| Crystal | Symmetry | System | Method | Nearest-neighbor P-Zn distance (charge state -1) [angstrom] | off-center displacement of P (charge state -1) [angstrom] |
|---|---|---|---|---|---|
| ordered Mg0.125Zn0.875Se | #216 | P_{Mg} defect, ordered phase of the alloy | r2SCAN | 2.37 | 0.86 |